Computed values

According to r²SCAN+rVV10, the reaction GaCl2* → GaCl* + Cl* (decomposition of an adsorbed fragment; the group's Cl moves to a surface Al atom that is three or more bonds from its site, and its Ga atom bonds to a surface N atom that is two bonds from its site) at two bonded surface atoms (Al-H and N-GaCl2) on AlN(10-10) slab, otherwise clean (cell area 1.23 nm²) (remark: the surface rearranged as it relaxed) has a saddle-point distance R(Cl···Al) of the bond formed in the reaction of 2.72 Å, a saddle-point distance R(Ga···N) of the bond formed in the reaction of 1.99 Å and a saddle-point distance R(Ga···Cl) of the bond broken in the reaction of 3.82 Å.